Computed values

formula & case & method & remark & E(+4/+3) − E$_{V}$, with E$_{V}$ of amorphous InGaZn$_{4}$O$_{7}$ [eV] \\
\hline
oxygen vacancy with incorporated nitrogen near the interface between amorphous Al$_{2}$O$_{3}$ and the amorphous InGaZn$_{4}$O$_{7}$ beneath it & at a depth of 6.4 Å in amorphous InGaZn$_{4}$O$_{7}$ from interface 1 & TASK & one site in one model; one charge is only metastable; the glass itself may hold the carrier; includes a wider rearrangement of the stack; the same calculation in HSE06 missed its lab check & -0.53 \\